DFT results

We ran HSE06 on a MgScAu2Si2(11-20) slab (No. 187) (4.2 Å film) (remark: doubtful: it includes the strain energy of another functional's geometry) and found that its γ_surf is 1.3 J/m2.

When a Ta2V2C3(001) slab (No. 12) (10.0 Å film) is calculated with HSE06 (remark: doubtful: it includes the strain energy of another functional's geometry), the γ_surf is 2.4 J/m2.

We ran r²SCAN on a TiRh2Al3(110) slab (No. 123) (4.2 Å film) and found that its γ_surf is 1.9 J/m2.

We ran MACE-MPA-0 (machine-learned potential) on the (010) surface of Ge3SiC4 (Cm) (9.8 Å film) and found that its γ_surf is 0.6 J/m2.

We ran r²SCAN on a GaAl4P4As(100) slab (No. 44) (3.9 Å film) and found that its γ_surf is 0.8 J/m2.

When the (11-20) surface of Ti3AgTe6 (R-3) (6.6 Å film) is calculated with r²SCAN (remark: doubtful: it includes the strain energy of another functional's geometry), the γ_surf is 0.4 J/m2.

We ran r²SCAN on a ZrNb2CN2(10-10) slab (No. 164) (8.2 Å film) and found that its γ_surf is 2.4 J/m2.

When the (110) surface of WCr (Pm-3m) (4.2 Å film) is calculated with r²SCAN, the γ_surf is 3.4 J/m2.

When a TaNbW6(010) slab (No. 44) (11.2 Å film) is calculated with SevenNet-l3i5 (machine-learned potential), the γ_surf is 3.0 J/m2.

We ran HSE06 on a PtAuAg2(010) slab (No. 12) (8.5 Å film) (remark: doubtful: it includes the strain energy of another functional's geometry) and found that its γ_surf is 1.2 J/m2.

When a Ca3Mg2Al(110) slab (No. 123) (8.1 Å film) is calculated with GGA-PBEsol, the γ_surf is 0.7 J/m2.

We ran HSE06 on a HfTi3P2(100) slab (No. 107) (7.2 Å film) (remark: doubtful: it includes the strain energy of another functional's geometry) and found that its γ_surf is 2.2 J/m2.

When a La4PdZn(101) slab (No. 124) (4.7 Å film) is calculated with WC (remark: doubtful: it includes the strain energy of another functional's geometry), the γ_surf is 1.0 J/m2.

We ran LDA on an InGaNAs(110) slab (No. 26) (6.6 Å film) (remark: doubtful: it includes the strain energy of another functional's geometry) and found that its γ_surf is 0.7 J/m2.

We ran r²SCAN on a Hf2TlC MAX phase(10-10) slab (14.3 Å film) and found that its γ_surf is 2.4 J/m2.

When a Cd2OSe(100) slab (No. 36) (9.3 Å film) is calculated with LDA (remark: doubtful: it includes the strain energy of another functional's geometry), the γ_surf is 0.7 J/m2.